DFT results

(10-11) Ba5As3 surface in P63/mcm, hexagonal, top layer Ba, then As, from the bulk band edges; r2SCAN+rVV10; IP 2.85 eV
(012) BaSbSe2F surface in P-1, triclinic, top layer SbSe (out of SbSe2), then Se (out of SbSe2) and Ba, from the bulk band edges; r2SCAN+rVV10; IP 5.23 eV
(010) Ca2RhNbO6 surface in P21/c, monoclinic, top layer 2 O, then Ca, from the bulk band edges; HSE06 hybrid DFT; IP 6.26 eV
(100) Rb3TiF7 surface in P4/mbm, tetragonal, top layer Rb, then F, from the bulk band edges; HSE06 hybrid DFT; IP 7.46 eV
(001) Ba5Bi3O surface in I4/mcm, tetragonal, top layer 0.5 Ba (out of 2 Ba), then BaBi2, from the bulk band edges; r2SCAN+rVV10; IP 2.20 eV
(100) BaNb2O6 surface in Pmma, orthorhombic, top layer half a plane of BaO, then O, from the bulk band edges; r2SCAN meta-GGA; IP 5.72 eV
(001) MgFeSi2O6 surface in C2/c, monoclinic, top layer O, then O, O and Si, from the bulk band edges; r2SCAN+U; IP 5.16 eV
CoCl2·H2O in Pna21, (010) surface, ending in H over O, from the bulk band edges; HSE06 hybrid DFT; IP 8.27 eV
(001) orthorhombic YCrO3 surface, top layer 2 O, then O, from the bulk band edges; r2SCAN+U; IP 5.24 eV
La3MnFeS7 in P63, (10-10) surface, ending in S over S and La, from the bulk band edges; r2SCAN meta-GGA; IP 5.62 eV
(010) ordered Sn0.75Ge0.25O2 surface in Immm, orthorhombic, top layer 2 O, then Sn3GeO4, from the bulk band edges; r2SCAN meta-GGA; IP 8.23 eV
(100) ordered Sr0.5Ca0.5O2 surface in C2, monoclinic, top layer O, then half a plane of O and SrCa, from the bulk band edges; r2SCAN meta-GGA; IP 6.76 eV
BeS in P63mc, (11-20) surface, ending in BeS over BeS, from the bulk band edges; r2SCAN meta-GGA; IP 6.71 eV
KY(SeO3)2 in Pnma, (101) surface, ending in O over 2 K, from the bulk band edges; r2SCAN meta-GGA; IP 5.77 eV
(11-20) Ca4NiO6 surface in R-3c, rhombohedral, top layer 2 Ca, then 2 O, from the bulk band edges; r2SCAN+U; IP 4.50 eV
(11-20) Tl3AsO4 surface in P63, hexagonal, top layer Tl, then TlO, from the bulk band edges; r2SCAN meta-GGA; IP 5.52 eV
Ca2NiWO6 in P21/c, (001) surface, ending in 2 O over NiW, from the bulk band edges; r2SCAN+U; IP 6.62 eV
(001) La5Gd3O12 surface in P1, triclinic, top layer LaO2, then La2O, from the bulk band edges; r2SCAN meta-GGA; IP 4.41 eV
Ca2BiVO6 in Cmc21, (130) surface, ending in CaO over O, from the bulk band edges; r2SCAN meta-GGA; IP 5.44 eV
(001) Ca2CoTeO6 surface in P21/c, monoclinic, top layer 2 O, then CoTe, from the bulk band edges; r2SCAN+U; IP 6.14 eV
(01-12) K2PbCr2O8 surface in R-3m, rhombohedral, top layer O, then K, from the bulk band edges; HSE06 hybrid DFT; IP 7.12 eV
(101) C28H24CoN4O10 surface in P-1, triclinic, top layer HO (out of CH2O), then C (out of C2ON), N (out of H2ON), H (out of H3O), C and CH2, from the bulk band edges; HSE06 hybrid DFT; IP 5.98 eV
(131) Ca5VO6 surface in C2/m, monoclinic, top layer Ca5VO6, then Ca5VO6, from the bulk band edges; r2SCAN+U; IP 2.25 eV
(110) Zn2OSe surface in I-42d, tetragonal, top layer Zn, then OSe, from the bulk band edges; HSE06 hybrid DFT; IP 6.31 eV